Calculated properties

DFT-r2SCAN gives β-LiAsSe2 (remark: without LO-TO splitting) a top zone-centre optical mode of 282 cm⁻¹.
DFT-r2SCAN gives layered antiperovskite Na4OI2 an ion-clamped dielectric constant of 3.21, a lowest optical phonon frequency ω_opt(Γ) of 55 cm⁻¹, a highest zone-centre vibrational frequency including the LO shift of 424 cm⁻¹, a lowest polar phonon frequency of 96 cm⁻¹ and a static birefringence Δn(0) of 0.13.
r²SCAN+D4 predicts that Li1 N3 Ti1 in #12 has a ΔH_f of -1.1 eV atom⁻¹.
r²SCAN+rVV10, averaged at 300 K predicts that Ag1 Cu1 I2 in #122 has an avg. m_h* of 0.93 m0.
PET-MAD, harmonic (on a structure that the potential relaxed and DFT didn't) predicts that hcp MoH (element: Mo) has a MLIP-predicted lowest ω_opt(Γ) (< 0 if imaginary) of 162 cm⁻¹, an ω_max(Γ) (MLIP, no LO-TO splitting) of 875 cm⁻¹, a MLIP-predicted frequency of the softest cell-doubling mode (negative for an unstable mode) of 104 cm⁻¹, a frequency of the most unstable phonon mode with a machine-learned interatomic potential (negative, or 0 if all modes are stable) of 0 cm⁻¹, a maximum phonon frequency (machine-learning potential) of 911 cm⁻¹ and an average phonon frequency from a machine-learning interatomic potential of 470 cm⁻¹.
DFT-r2SCAN gives La3 Po4 in #65 a cell volume per atom of 41 Å3/atom.
DFT-r2SCAN predicts that Zr2InC MAX phase in P63/mmc has a volume-normalized absorption cross-section of a small spherical particle in water, averaged over λ = 700–1350 nm of 5.4 μm² per μm³ and a volume-normalized absorption cross-section of a small spherical particle in water, averaged over λ = 400–700 nm of 15.4 μm² per μm³.
linear response in PBEsol gives Pa1 Pt3 in #194 a dimensionless e-ph coupling constant of 0.26.
G₀W₀@r²SCAN predicts that As2 Cd2 H1 Rb1 in #107 (start: r²SCAN) has a smallest direct energy gap from single-shot GW with r²SCAN orbitals and eigenvalues of 1.32 eV and a direct QP gap minus fundamental QP gap (G_0W_0 from r2SCAN) of 0.12 eV.
DFT-HSE06 predicts that Al3 Cu1 P2 S2 in #31 has a computed E_g^dir of 2.16 eV.
DFT-HSE06 gives Na1 O4 Sc1 Zn2 in #166 a computed band gap of 3.8 eV.
DFT-HSE06 gives Ba2 F6 Zn1 in #87 a ΔH_f of -3.5 eV atom⁻¹.
DFT-r2SCAN predicts that TaH in Cccm has a phonon-limited resistivity at 300 K along the most conductive direction (r2SCAN) of 7.91 micro-ohm cm, a r2SCAN electrical resistivity anisotropy ratio (max/min) of 1.36, a phonon-limited resistivity at 77 K from the Ziman formula (r2SCAN) of 1.45 micro-ohm cm, a r2SCAN phonon-limited TCR at 300 K of 0.37 % per K, a τ_Drude(300 K) of 16.4 fs and an unscreened plasma frequency ω_p from the r²SCAN functional of 5.85 eV.
PBEsol, Reuss's bound at 300 K predicts that barium metatantalate (BaTa2O6) in #55 has a bulk modulus in the Reuss approximation at 300 K calculated with the PBEsol functional of 115.4 GPa.
r²SCAN+rVV10 gives F4 Rb1 Sc1 in #123 a cell volume per atom of 18 Å3/atom.
DFT-HSE06 gives Cs1 F7 In1 Lu1 in #99 a computed band gap of 6.6 eV.
DFT-HSE06 predicts that Mo1 O5 Ra2 in #33 has a computed E_g^dir of 4.32 eV and a ρ_calc of 7.74 g/cm³.
DFT-r2SCAN gives Br1 La3 O4 in #166 a static ε_r of 15.
DFT (LDA) predicts that Mg1 Pb1 Se2 in #31 has a net magnetic moment μ of 0.0 μB per atom.
rev-vdW-DF2 predicts that Br2 Mg1 Mo1 Te2 in #156 has a ΔH_f of -0.9 eV atom⁻¹.
r²SCAN+rVV10 predicts that 2H-CdI2 in P-3m1 has an electron effective mass for density of states calculations of 1.90 m0, an electron effective mass in the lightest direction of 0.43 m0, an electron effective mass in the heaviest direction of 1.03 m0, an energy of the next band above the CBM at the same k-point, relative to the CBM of 2.76 eV, a m*_DOS,h of 5.05 m0 and a hole effective mass in the lightest direction of 0.69 m0.
r²SCAN+rVV10, for the best-conducting or the mean polarisation gives Ca4 Hf5 N8 in #164 a first plasmon energy E_p (best-conducting or mean polarisation) of 2.05 eV.
r²SCAN+rVV10, averaged at 300 K predicts that As1 Ba1 Li1 in #187 has an avg. m_h* of 0.283 m0.
r²SCAN+rVV10 gives Cl12 Hg1 Y4 in #12 a cell volume per atom of 32 Å3/atom.
DFT-PBEsol gives Ga1 Mg2 Zn1 in #225 a ΔH_f of -0.1 eV atom⁻¹.
DFT-r2SCAN predicts that Ba1 K3 Mg1 Sn1 in #156 has a cell volume per atom of 58 Å3/atom.
r²SCAN+rVV10 predicts that Ru1 Si3 Y2 in #191 has a ρ_calc of 5.31 g/cm³, a formation energy with respect to competing phases of 94 meV per atom, a cohesive energy of the solid of 5.79 eV atom⁻¹ and a DOS at E_F of 0.39 per eV per atom.
r²SCAN+rVV10 gives La2 O4 Zn1 in #139 a ΔH_f of -3.1 eV atom⁻¹.
DFT-HSE06 predicts that Na1 S2 Sc1 in #141 has a computed band gap of 2.5 eV.
DFT-HSE06 gives Br2 Pb3 Se2 in #166 a computed E_g^dir of 1.54 eV.
r²SCAN+rVV10 predicts that Cs2 I13 P3 Zn10 in #8 has a ρ_calc of 4.79 g/cm³, a formation energy with respect to competing phases of 3 meV per atom and a cohesive energy of the solid of 2.45 eV atom⁻¹.
r²SCAN+rVV10 gives K2SbO2(PO4) in Pnma a net magnetic moment μ of 0.0 μB per atom.